Simulation summary

## amorphous HfO2 with 6.7 OH/nm², reaction O-H* + Hf(MeCp)2Me(OMe) → O-Hf(MeCp)2Me* + MeOH (Hf(MeCp)2Me(OMe) = methoxo(methyl)bis(methylcyclopentadienyl)hafnium) at a full inhibitor layer of aniline (bound by aniline + OH* → C6H6N* + H2O; 4.2 per nm²), less one molecule per cell,, cell footprint 1.19 nm², gas pressure set to 10 Pa
transition-state theory on r²SCAN+rVV10 results
remark: not checked against measurements; a surface atom is drawn up, over an unknown barrier; an unconfirmed saddle; one patch of a glass that a learned potential made; with estimated vibrations
Arrhenius parameter E_a for the rate constant from the adsorbed state at 250 °C: 2.19 eV
log₁₀ of the Arrhenius prefactor for the surface reaction starting from the adsorbed state, in s⁻¹, at 250 °C: 10.8
common logarithm of the forward reaction rate coefficient (per second, from the adsorbed state) at 250 °C: -10.2
log10(k_rev/s⁻¹) at 250 °C: 6.7
log10 of the reaction probability at 250 °C: -21.3

## gas-phase reaction CH3C(NH)NH2 → CH2C(NH)NH2 + H
r²SCAN+rVV10//PBE0-D3(BJ) results
remark: not checked against measurements
reaction enthalpy Δ_rH at T = 298 K: 377.6 kJ mol⁻¹